Calculated properties

a (100)-oriented BaCu(SeO3)2 surface (Pmn21) (Se-terminated, with O beneath, from the bulk band edges) was studied in r²SCAN, where its IP equals 5.17 eV. a (100)-oriented YBiF6 surface (Fm-3m) (F-terminated, with YBiF4 beneath, from the bulk band edges) was studied in HSE06, where its IP equals 9.51 eV.